crystal & space group & theory & volume [Å³/atom] \\
\hline
HgCs$_2$SiSe$_4$ & I$\bar{4}$2m, tetragonal & DFT-r2SCAN & 32.8 \\